Computed values

formula, space group, case, method, remark, result
cupric selenide, "F-43m, no. 216", lattice parameters set to CuS values, WC, -, density of states within about 0.2 eV of the Fermi level 0.623 states/eV per atom; mean Fermi velocity 6.567 10⁵ m/s
BaSrV2S6, "P-6m2, no. 187", -, GGA-PBEsol, -, density of states within about 0.2 eV of the Fermi level 0.708 states/eV per atom; spin polarisation near the Fermi level 80.24 %; largest spin moment on one atom 0.767 μB
LuY, "Pm-3m, no. 221", -, LDA (VWN), -, density of states within about 0.2 eV of the Fermi level 2.164 states/eV per atom; mean Fermi velocity 2.633 10⁵ m/s
LiPd2Sn, Fm-3m, -, GGA-PBEsol, -, density of states within about 0.2 eV of the Fermi level 0.397 states/eV per atom; mean Fermi velocity 8.691 10⁵ m/s; shear modulus (Hill average) 24.34 GPa; Young's modulus (Hill average) 68.59 GPa; elastic constant C11 130.9 GPa; elastic constant C12 122.7 GPa
Ir4GeSi3, R3, on the lattice of Co4GeSi3, vdW-DF-cx, doubtful, density of states within about 0.2 eV of the Fermi level 0.071 states/eV per atom
NbTiN2, "P4/mmm, no. 123", lattice parameters set to HfTiN2 values, GGA-PBEsol, -, density of states within about 0.2 eV of the Fermi level 0.488 states/eV per atom; mean Fermi velocity 7.546 10⁵ m/s; shear modulus (Hill average) 152.7 GPa; Young's modulus (Hill average) 382.1 GPa; elastic constant C11 449.8 GPa; elastic constant C12 205.8 GPa
Cd2OSe, R-3m, -, GGA-PBE, -, density of states within about 0.2 eV of the Fermi level 0.155 states/eV per atom; mean Fermi velocity 3.358 10⁵ m/s
GaAl2As2Bi, P3m1, on the lattice of GaAl2As2Sb, DFT-LDA, -, density of states within about 0.2 eV of the Fermi level 0.036 states/eV per atom; shear modulus (Hill average) 35.24 GPa; Young's modulus (Hill average) 90.41 GPa; elastic constant C11 121.8 GPa; elastic constant C12 46.37 GPa; elastic constant C13 37.98 GPa
iridium, -, biaxially strained by -0.75% in the (111) plane, GGA-PBE, -, "density of states within about 0.2 eV of the Fermi level 0.931 states/eV per atom; mean Fermi velocity 7.818 10⁵ m/s; energy relative to the unstrained cell 4.082 meV/atom; mean in-plane stress, positive in tension -6.079 GPa"
Ga4AsSb2P, "Pm, no. 6", lattice parameters set to In4AsSb2P values, r2SCAN meta-GGA, doubtful, density of states within about 0.2 eV of the Fermi level 0.047 states/eV per atom
platinum monosilicide, "Pm-3m, no. 221", lattice parameters set to CoSi values, GGA-PBEsol, -, density of states within about 0.2 eV of the Fermi level 0.215 states/eV per atom; mean Fermi velocity 11.74 10⁵ m/s; elastic constant C11 763.0 GPa; elastic constant C12 766.3 GPa; elastic constant C44 264.3 GPa; shear modulus (Hill average) 81.74 GPa
ZnTaN2, "P-6m2, no. 187", -, GGA-PBE, -, density of states within about 0.2 eV of the Fermi level 0.455 states/eV per atom; mean Fermi velocity 3.396 10⁵ m/s